| Compound | Symmetry | System | Method | Remark | Calculated largest energy gap near the Fermi level [eV] | Calculated energy gap between occupied and unoccupied states [eV] | experiment |
|---|---|---|---|---|---|---|---|
| zinc-blende SiGe | F-43m | B substituting for Si, 1 in 16 | GGA-PBEsol | - | 0.405 | 0.000 | Si0.5Ge0.5 (alloy, amorphous): optical gap 1.43 eV (film, hydrogenated a-Si,Ge:H, about 50 at.% Ge, magnetron sputtered, Tauc plot) |
| trigonal ordered WSe0.5Te1.5 | P3m1 | - | rVV10 | - | 0.676 | 0.676 | - |
| triclinic Se2S7 | P1 | - | HSE06@PBE | - | 2.303 | 2.303 | - |
| cubic ordered ZnSe0.25S0.75 | P-43m | - | PBE0@PBE | - | 3.698 | 3.698 | - |
| trigonal PbSi3C4 | P3m1 | gallium atom occupying a lead lattice site, site fraction 1/4 | GGA-PBE | - | 0.390 | 0.000 | - |
| rhombohedral ordered Mg0.5Hg0.5S | R3m | neutral sulfur vacancy (next to 3 Hg and 1 Mg), 28 atoms per supercell | HSEsol | - | 1.907 | 1.907 | - |
| beta-Si3N4 | - | neutral silicon vacancy, 42 atoms per supercell | GGA-PBEsol | doubtful: the moment doesn't fit the electron count, so bands are partly filled on this k-mesh | 3.673 | 0.000 | undoped Si3N4 (amorphous): band gap 5.0 eV (approximate value) |
| ZnSnAsP | Cc | - | optB86b-vdW | - | 0.299 | 0.299 | - |